Simulation summary

With r2SCAN meta-GGA, we obtain for SnCuLa (space group No. 216) a volume of 25.4 Å³/atom.
Calculations on rock salt magnesium selenide (-3% uniaxial strain along [111]) with GGA-PBEsol yield a volume of 19.9 Å³/atom.